| crystal | symmetry | case | theory | remark | result |
|---|---|---|---|---|---|
| InGaZnO4 | P2/m | Ir on Ga's site, Ga and Zn ordered in rows, charge +2 | DFT (r2SCAN) | such values missed their lab check, which had only other elements | initial-state Ga 2p binding-energy shift from the perfect crystal (one atom 3.2 Å from the defect's centre) 0.94 eV; initial-state Zn 2p binding-energy shift from the perfect crystal (mean over 2 atoms 3.2 Å from the defect's centre) 0.90 eV; initial-state Ga 2p binding-energy shift from the perfect crystal (mean over 2 atoms 3.4 Å from the defect's centre) 0.94 eV; initial-state Zn 2p binding-energy shift from the perfect crystal (mean over 2 atoms 3.4 Å from the defect's centre, the lower in value of 2 sorts there) 1.00 eV; initial-state Zn 2p binding-energy shift from the perfect crystal (mean over 2 atoms 3.4 Å from the defect's centre, the higher in value of 2 sorts there) 1.13 eV; initial-state In 3d binding-energy shift from the perfect crystal (one atom 3.7 Å from the defect's centre) 0.55 eV |
| wurtzite GaN | P63mc | O on N's site next to Zn on Ga's site, charge 0 | DFT (r2SCAN) | such values missed their lab check, which had only other elements | initial-state Ga 2p binding-energy shift from the perfect crystal (mean over 3 atoms 2.5 Å from the defect's centre) 0.36 eV; initial-state Ga 2p binding-energy shift from the perfect crystal (mean over 2 atoms 3.8 Å from the defect's centre) -0.15 eV; initial-state Ga 2p binding-energy shift from the perfect crystal (mean over 2 atoms 4.0 Å from the defect's centre) -0.15 eV |
| monoclinic Ga2O3 | - | bismuth dopant on a gallium site, charge +2, on the Ga site with 6 O at 1.94 to 2.07 Å | DFT (r2SCAN) | such values missed their lab check, which had only other elements | initial-state Ga 2p binding-energy shift from the perfect crystal (mean over 4 atoms 3.2 Å from the defect's centre) 0.89 eV; initial-state Ga 2p binding-energy shift from the perfect crystal (one atom 3.4 Å from the defect's centre, the lower in value of 2 sorts there) 0.74 eV; initial-state Ga 2p binding-energy shift from the perfect crystal (mean over 2 atoms 3.4 Å from the defect's centre, the higher in value of 2 sorts there) 0.88 eV |
| CuAu-I ordered In0.5Ga0.5As | P-4m2, no. 115 | hydrogen in an interstitial position adjacent to the indium vacancy, In and Ga in alternate (001) planes (the real alloy is mostly random), charge -2 | DFT (r2SCAN) | such values missed their lab check, which had only other elements; one k-point can split like atoms by about 0.3 eV | initial-state Ga 2p binding-energy shift from the perfect crystal (mean over 2 atoms 4.6 Å from the defect's centre) -0.56 eV |
| zinc blende GaAs | F-43m, no. 216 | hydrogen in an interstitial position adjacent to an oxygen dopant on an arsenic site, charge +2 | DFT (r2SCAN) | such values missed their lab check, which had only other elements; one k-point can split like atoms by about 0.3 eV | initial-state Ga 2p binding-energy shift from the perfect crystal (mean over 2 atoms 2.2 Å from the defect's centre) 0.91 eV; initial-state Ga 2p binding-energy shift from the perfect crystal (one atom 3.0 Å from the defect's centre) 1.07 eV; initial-state Ga 2p binding-energy shift from the perfect crystal (one atom 3.8 Å from the defect's centre) 1.09 eV; initial-state Ga 2p binding-energy shift from the perfect crystal (one atom 3.9 Å from the defect's centre) 0.31 eV; initial-state Ga 2p binding-energy shift from the perfect crystal (mean over 2 atoms 4.0 Å from the defect's centre) 0.44 eV |